K3NpF6 (space group P21/c) by r2SCAN+U => ΔHf -3.40 eV/atom